PBEsol predicts that Ca₃MgTe₈ (R3̄) has an E_f of -0.87 eV per atom.

LDA predicts that InGaO₃ (Cm) (remark: doubtful: it includes the strain energy of another functional's geometry) has an E_f of -1.93 eV per atom.

LDA predicts that the (100) surface of CsAg3S2 (C2/m) (7.3 Å film) has an ionisation energy of 4.27 eV.

PET-OMat-S (machine-learned potential) gives Si₂SnGe (P4̄m2) a V/N of 24.9 Å³/atom.

r²SCAN gives the (100) surface of ZrTiPt2Si2 (Pmn21) (3.8 Å film) (remark: doubtful: the gap is so narrow that the bands may be crossed or inverted) a computed direct gap E_g,dir of 0.100 eV.

rSCAN predicts that a (010)-oriented TiTaSi₄ surface (P2₁/m) (7.2-Å-thick slab) has an electronic density of states near the Fermi level (within about 0.2 eV) of 0.377 states/eV per atom.

PET-MAD-S 1.6 (machine-learned potential) gives Te substituting for Se (next to 2 Nb and 1 W) in NbWS3Se (P1) (1 in 4) (remark: doubtful: it includes the strain energy of another functional's geometry) a ΔE_sub of 0.91 eV.

HSE06@PBE predicts that a (010) film of MgZnO₂ (t_film ≈ 11 Å, surface ∥ parent {10-10}_hex, Sn replacing the outermost Mg) has an ionisation energy of 6.10 eV.